CuSe (P63mc) by r2SCAN+D3(BJ) → density of electronic states g(E) within roughly 0.2 eV on either side of the Fermi level 0.715 states/eV per atom, average electron speed at the Fermi level 5.006 10⁵ m/s, energy difference ΔE with respect to the P63/mmc phase 13.90 meV per atom
Nb2W3C2N3 (Pm, #6), +3% (010) biaxial strain by revPBE → density of electronic states g(E) within roughly 0.2 eV on either side of the Fermi level 0.166 states/eV per atom
Ru3Rh (Pm-3m), +3% biaxial strain in the (110) plane, other dimensions held by PBE → density of electronic states g(E) within roughly 0.2 eV on either side of the Fermi level 1.136 states/eV per atom, average electron speed at the Fermi level 5.452 10⁵ m/s, strain-induced change in total energy 52.66 meV per atom, direction-averaged in-plane stress σ_ip (positive for tension) 18.46 GPa
ZrSi3C2Ge2 (P3m1) by PBEsol → density of electronic states g(E) within roughly 0.2 eV on either side of the Fermi level 0.330 states/eV per atom
ZrSe2 (Fm-3m, #225) by vdW-DF-cx (remark: doubtful) → density of electronic states g(E) within roughly 0.2 eV on either side of the Fermi level 0.486 states/eV per atom
RhPb2 (I4/mcm) by PBEsol → density of electronic states g(E) within roughly 0.2 eV on either side of the Fermi level 0.550 states/eV per atom
NbNiAl2 (I-4m2), +2% uniaxial strain along [100] by revTPSS → density of electronic states g(E) within roughly 0.2 eV on either side of the Fermi level 0.843 states/eV per atom, average electron speed at the Fermi level 2.907 10⁵ m/s, strain-induced change in total energy 0.983 meV per atom, uniaxial tensile stress (negative in compression) 1.195 GPa
RuCo (R-3m), on the lattice of RuIr by PBEsol → density of electronic states g(E) within roughly 0.2 eV on either side of the Fermi level 1.712 states/eV per atom, average electron speed at the Fermi level 3.374 10⁵ m/s, spin polarization near the Fermi level -18.89 %, largest local spin magnetic moment μ_spin 1.483 μ_B
SrSiCS, sheet by r2SCAN (remark: doubtful) → density of electronic states g(E) within roughly 0.2 eV on either side of the Fermi level 0.472 states/eV per atom
HfTiB2 (Pmc21, #26), -3% (001) biaxial strain by LAK → density of electronic states g(E) within roughly 0.2 eV on either side of the Fermi level 0.396 states/eV per atom
Ag3Cu3Sn2 (Pm, #6) by PBE → density of electronic states g(E) within roughly 0.2 eV on either side of the Fermi level 0.250 states/eV per atom
InBNSb (R3m, #160) by r2SCAN+rVV10 → density of electronic states g(E) within roughly 0.2 eV on either side of the Fermi level 0.113 states/eV per atom
Ga2NI (P-6m2, #187), constrained to the Ga2NBr lattice by LDA → density of electronic states g(E) within roughly 0.2 eV on either side of the Fermi level 0.170 states/eV per atom
Nb4SiCN2 (C2/m, #12) by SCAN → density of electronic states g(E) within roughly 0.2 eV on either side of the Fermi level 0.363 states/eV per atom
GaVS2Se2 (Pm), +2.4% shear strain between [001] and [010] by LDA → density of electronic states g(E) within roughly 0.2 eV on either side of the Fermi level 0.515 states/eV per atom
Hf2TiSe6 (Immm, #71) by PBE → density of electronic states g(E) within roughly 0.2 eV on either side of the Fermi level 0.529 states/eV per atom, spin polarization near the Fermi level 62.42 %, largest local spin magnetic moment μ_spin 0.571 μ_B
A15 Nb3Pt, -3% (111) biaxial strain by PBEsol → density of electronic states g(E) within roughly 0.2 eV on either side of the Fermi level 1.088 states/eV per atom, strain-induced change in total energy 28.12 meV per atom, direction-averaged in-plane stress σ_ip (positive for tension) -9.123 GPa
HgZnSe2 (R-3m, #166) by PBEsol → density of electronic states g(E) within roughly 0.2 eV on either side of the Fermi level 0.416 states/eV per atom
IrCuGa6 (P-6m2, #187) by LDA → density of electronic states g(E) within roughly 0.2 eV on either side of the Fermi level 0.386 states/eV per atom
MoGeSi (Cmmm), +1.2% uniaxial strain along [001] by PBE → density of electronic states g(E) within roughly 0.2 eV on either side of the Fermi level 0.140 states/eV per atom, strain-induced change in total energy 2.290 meV per atom, uniaxial tensile stress (negative in compression) 4.349 GPa
MnP-type NiGe, under uniaxial strain of +1.6% in the [100] direction by LDA → density of electronic states g(E) within roughly 0.2 eV on either side of the Fermi level 0.306 states/eV per atom
AgAsSe2 (R-3m, #166) by PBEsol+D3(BJ) → density of electronic states g(E) within roughly 0.2 eV on either side of the Fermi level 0.180 states/eV per atom, average electron speed at the Fermi level 5.551 10⁵ m/s
PtCuAl5 (Cm) by LAK → density of electronic states g(E) within roughly 0.2 eV on either side of the Fermi level 0.301 states/eV per atom
WC-type NbN by PBE → density of electronic states g(E) within roughly 0.2 eV on either side of the Fermi level 0.121 states/eV per atom
PtSi (Pm-3m, #221) by r2SCAN → density of electronic states g(E) within roughly 0.2 eV on either side of the Fermi level 0.295 states/eV per atom, average electron speed at the Fermi level 10.70 10⁵ m/s
TiAl3 (Pm-3m, #221), constrained to the HfAl3 lattice by LDA → density of electronic states g(E) within roughly 0.2 eV on either side of the Fermi level 0.632 states/eV per atom
CuAlSn (I4mm, #107), constrained to the CuInSn lattice by AM05 → density of electronic states g(E) within roughly 0.2 eV on either side of the Fermi level 0.419 states/eV per atom, average electron speed at the Fermi level 10.55 10⁵ m/s
FeTaS2Se2 (P-6m2, #187) by LDA → density of electronic states g(E) within roughly 0.2 eV on either side of the Fermi level 0.698 states/eV per atom, spin polarization near the Fermi level -13.39 %, largest local spin magnetic moment μ_spin 1.544 μ_B
Fe3Co2Ni (P4/mmm, #123), -3.6% (001) biaxial strain by PBEsol → density of electronic states g(E) within roughly 0.2 eV on either side of the Fermi level 1.033 states/eV per atom, spin polarization near the Fermi level -74.35 %, largest local spin magnetic moment μ_spin 2.690 μ_B, strain-induced change in total energy 4.560 meV per atom
Ta2HfSi6 (C222, #21) by PW91 → density of electronic states g(E) within roughly 0.2 eV on either side of the Fermi level 0.210 states/eV per atom
Nb2CO2, sheet, in-plane ε_xx = ε_yy = +1% by r2SCAN → density of electronic states g(E) within roughly 0.2 eV on either side of the Fermi level 0.188 states/eV per atom, strain-induced change in total energy 3.926 meV per atom, mean in-plane stress (σ_xx + σ_yy)/2 (negative in compression) 3.809 N/m
TaSe2, sheet, uniaxial strain of -0.75% parallel to the shortest primitive vector by r2SCAN → density of electronic states g(E) within roughly 0.2 eV on either side of the Fermi level 0.765 states/eV per atom, strain-induced change in total energy 0.593 meV per atom, in-plane uniaxial stress (+ tensile, − compressive) -0.738 N/m